Calculated properties

Si replacing C (next to 1 Nb and 5 Ti) in C4Nb2Ti3 [C2/m] (substitution level 1/12) was studied in DFT-PBEsol, where its density of states within about 0.4 eV of the Fermi level equals 0.372 states/eV per atom. Within DFT-PBEsol, Ag replacing Au in Au2Pt3 [P-3m1] (substitution level 1/14) is found to have a density of states within about 0.4 eV of the Fermi level of 0.948 states/eV per atom. Ge3Si4Sn5 [Pm] was studied in r2SCAN+rVV10, where its density of states within about 0.4 eV of the Fermi level equals 0.080 states/eV per atom. A neutral Zn vacancy in Rh3Zn [I4/mmm] (32-atom cell) was studied in DFT-HSE06, where its density of states within about 0.4 eV of the Fermi level equals 0.619 states/eV per atom. Within DFT-PBEsol, Sn replacing Ta (site 1 of 2) in C5MoTa2Zr2 [Cm] (substitution level 1/6) is found to have a density of states within about 0.4 eV of the Fermi level of 0.323 states/eV per atom. RuZn6 [Fm-3m] was studied in DFT-r2SCAN, where its density of states within about 0.4 eV of the Fermi level equals 0.329 states/eV per atom. A neutral B interstitial in Sc2HfB6 [P6/mmm] (27-atom cell) was studied in DFT-HSE06, where its density of states within about 0.4 eV of the Fermi level equals 0.147 states/eV per atom. Within r2SCAN+SOC, Hf6In2Pd [P-62m] is found to have a density of states within about 0.4 eV of the Fermi level of 0.851 states/eV per atom.